HCO on (CH3)3CN-precovered Mo(110) (2.9 (CH3)3CN/nm²), in-plane cell area 1.75 nm² by optB88-vdW//rev-vdW-DF2 (remark: the same calculation in rev-vdW-DF2 missed its lab check on clean surfaces; the clean surface's cell may differ in width) → E_ads − E_ads(clean surface), positive if weaker 0.34 eV
H2 adsorbed on Ru(10-15) precovered with 1.8 dmpd per nm², 1.69 nm² cell, dmpd: 2,4-dimethylpentadienyl by r²SCAN+rVV10//rev-vdW-DF2 (remark: the same calculation in rev-vdW-DF2 missed its lab check on clean surfaces; an adsorbed state may be short-lived; it may split as it lands; the clean surface's cell may differ in width) → E_ads − E_ads(clean surface), positive if weaker 0.05 eV
N2O adsorbed on the (111) face of rhodium with an existing adlayer of 1.9 EtCp/nm², in-plane cell area 1.57 nm² by rev-vdW-DF2 (remark: this method missed its lab check on clean surfaces; the clean surface's cell may differ in width) → E_ads − E_ads(clean surface), positive if weaker -0.25 eV